First-principles data

| Formula | Symmetry | System | Functional | Result |
|---|---|---|---|---|
| RuCo2NiSi8 | Cm | - | GGA-PBE | density of states within about 0.4 eV of the Fermi level 0.354 states/eV per atom |
| monoclinic Ni8GeSi7 | Pm | uniaxial [100] strain of +3% | GGA-PBE | density of states within about 0.4 eV of the Fermi level 0.310 states/eV per atom; uniaxial stress, positive in tension 1.867 GPa |
| Au4Ag5Sn3 | P3m1 | - | GGA-PBEsol | density of states within about 0.4 eV of the Fermi level 0.239 states/eV per atom |
| rhombohedral Al4HfZrC5 | R3m | -3% isotropic strain within the (0001) plane | AM05 | density of states within about 0.4 eV of the Fermi level 0.166 states/eV per atom |